DFT results

formula; case; theory; closest In···In contact within the cluster [Å]; shortest bond length to surface Ru [Å]; cluster net charge from Bader analysis [e]; net spin magnetisation of the cluster by Hirshfeld partitioning [μ_B]; cluster adhesion energy referenced to the unrelaxed gas-phase cluster in its supported shape (positive means bound) [eV]
In_3 cluster on the clean RuAl(110) surface; lowest heaped or upright form; PBEsol; 2.91; 2.57; 0.57; 0.0; 5.96